| Crystal | Case | Functional | Remark | Energy of mixing from AgBiCl4 and NaBiCl4 as such sheets [meV/atom] |
|---|---|---|---|---|
| NaAgBi2Cl8 | sheet | PBEsol+D3(BJ) | doubtful: it includes the strain energy of another functional's geometry | 1.146 |